Calculations on CaPdN in P42/mmc with PBEsol+DMFT yield a calculated bandgap of 0.0 eV.
With HSE06, we obtain for K₂LaYO₄ in P2/m ([010]–[001] shear strain: +3.38%) a calculated bandgap of 5.1 eV.
With revPBE0, we obtain for ScGaAlN3 in Imm2 (+1.5% uniaxial strain along [010], other dimensions held) a calculated bandgap of 3.7 eV.
Calculations on Al₂BP₃ in P3m1 (ε = +3% along [0001], all other strain components zero) with evGW0@r2SCAN yield a calculated bandgap of 1.9 eV.
Experiment gives PtS (tetragonal, B17, P42/mmc) at ambient pressure an optical gap of 0.8 eV (polycrystal). With GFN1-xTB (tight binding), we obtain for tetragonal platinum(II) sulfide (at a pressure of 3 GPa) (remark: doubtful: it relaxed to a cell whose proportions differ from the given one's by over 8%) a calculated bandgap of 0.0 eV.
Calculations on full-Heusler Sr₂AuBi (fixed Sr₂AuSb cell) with HSE06 yield a calculated bandgap of 0.6 eV.
With HSE06, we obtain for ScGa₂Al₂N₅ in R3m a calculated bandgap of 3.8 eV.
Calculations on YLiS₂ in P2/m with WC yield a calculated bandgap of 2.2 eV.
With B3PW91, we obtain for KCO₂H in Cmcm a calculated bandgap of 6.4 eV.
Calculations on Cd5Hg3S8 in P3m1 (-3% biaxial strain in the (0001) plane, other dimensions held) with HSE06 yield a calculated bandgap of 1.3 eV.
With HSE06+D3, we obtain for GaOF in R3m (at 6 GPa) a calculated bandgap of 5.6 eV.
Calculations on In₃Te₄ in R3̄m (+1% biaxial strain parallel to (0001), zero out-of-plane strain) with HSE06+D3(BJ) yield a calculated bandgap of 0.0 eV.